Simulation summary

ordered In0.5Al0.5P (P-4m2) was studied in r²SCAN+D3(BJ), where its atomic volume equals 22.7 A^3/atom. Zr6CN5 (P4/mmm) was studied in DFT (PBEsol), where its lowest zone-center optical phonon frequency (negative if imaginary) equals 101.7 cm⁻¹, its ρab (phonon-limited, 300 K) equals 12.05 micro-ohm cm, its phonon resistivity ρph parallel to c at T = 300 K equals 20.24 micro-ohm cm, its electron-phonon mass enhancement parameter λ equals 0.540 and its conduction-electron mean free path at 300 K equals 7.327 nm. Within DFT (PBEsol), ordered Cs3Au2Br0.5Cl0.5 (I4/mmm) is found to have an atomic volume of 36.2 A^3/atom. MgHgC4N4S4 (I-4) was studied in r²SCAN+rVV10+SOC (remark: doubtful: it relaxed to a cell whose proportions differ from the given one's by over 8%), where its atomic volume equals 18.6 A^3/atom.